DFT results

GGA-PBEsol run on α-cristobalite SiO2(101) surface with 4.9 single silanol groups per nm², band of the O-C stretch of CH bonded to two C and O (mixed with the Si-O stretch of OH bonded to Si; the lower in wavenumber of 2 such; one mode per cell) at the reacting site after the step O-SiMe3* + [AlMe2(OiPr)]2 → O-Al2Me3(OiPr)2* + SiMe4 (earlier: SiMe3(NMe2) binds at O-H and loses NMe2 as HNMe2), 1.6 nm² surface cell (remark: not checked against measurements; the product may have lower forms) finished: out-of-plane IR intensity per cell = 0.1 km/mol